First-principles data

## InGaTe₂, 2D slab, two layers, parallel, Te over a hollow
MS2 results
remark: doubtful
conduction band minimum below the vacuum level: 4.14 eV

## VSe2 (P-3m1)
DFT (LDA) results
remark: not the ground state
calculated bandgap energy: 0.00 eV

## platinum
DFT-PBEsol results
mass density: 21.57 g/cm³
mean NN distance: 2.769 Å
length of lattice vector a: 3.917 Å
mean interatomic distance between platinum and its 12 nearest neighbouring atoms: 2.769 Å
experiment: density = 21.4 g/cm³ (cubic), a = 3.92 Å (cubic)

## Sn₂SeS₃ (C2, No. 5)
DFT-PBEsol results
harmonic average of the effective mass of holes over crystal directions: 0.510 m_0

## CoNiSi₂Ge₂ (R3m, No. 160), 4 + 4 superlattice
DFT-PBEsol results
density of electronic states g(E) within roughly 0.4 eV on either side of the Fermi level: 0.277 states/eV per atom

## Ga₂SeS, 2D slab, two layers, turned 180°, Se over S
DFT-HSE06 results
calculated minimum direct band gap: 2.816 eV

## TaSnC₂ (P6₃mc, No. 186)
DFT-PBE results
remark: doubtful: it includes the strain energy of another functional's geometry
ΔE_f: 0.52 eV/atom

## Ru₂ZnSn (P4/mmm, No. 123)
DFT-PBEsol results
ΔE_f: 0.00 eV/atom

## In3AlAs2P2 (Cm), 2 + 2 superlattice
DFT-PBEsol results
mass density: 4.779 g/cm³
mean NN distance: 2.487 Å
length of lattice vector a: 13.76 Å
lattice parameter b: 4.153 Å
cell length c: 7.204 Å
β angle of the conventional unit cell: 100.1 °

## MnCrN₂F₂ (Cmmm, No. 65), 1 + 1 superlattice
DFT-HSE06 results
calculated bandgap energy: 0.00 eV

## Th₂N₂BrCl (P2₁/m, No. 11), 2 + 2 superlattice
DFT-HSE06 results
calculated bandgap energy: 3.71 eV

## ScBiSe₂Te, 2D slab, two layers, turned 180°, Te over Sc
PBE+D3(BJ) results
interlayer binding energy of the bilayer: 0.363 J/m2

## ZrTiSiGe (P2₁, No. 4), 2 + 2 superlattice
DFT-PBE results
ΔE_f: -0.76 eV/atom

## MoWS3Se (P3m1), 2 + 2 superlattice
PBE+D3(BJ) results
mass density: 7.028 g/cm³
mean NN distance: 2.426 Å
length of lattice vector a: 3.182 Å
cell length c: 24.52 Å
mean interatomic distance between tungsten and its 6 nearest neighbouring atoms: 2.440 Å
mean interatomic distance between molybdenum and its 6 nearest neighbouring atoms: 2.432 Å

## rutile titania (P4₂/mnm, No. 136)
RPBE results
stiffness matrix element C44: 110.5 GPa
ν (Hill average): 0.264
longitudinal wave velocity of the polycrystalline aggregate: 9.036 km/s
transverse sound velocity v_t of the polycrystalline aggregate: 5.116 km/s
Debye temperature from elastic constants: 763.0 K
experiment: C44 = 124.43 GPa (rutile, single crystal, 298 K), Poisson's ratio = 0.278 (rutile), longitudinal speed of sound = 9.2 km/s (rutile, polycrystal), transverse speed of sound = 5.14 km/s (rutile, polycrystal, Hill average from single-crystal data), Debye temperature = 760 K (rutile)

## CrPCl, 2D slab
DFT-HSE06 results
calculated bandgap energy: 1.81 eV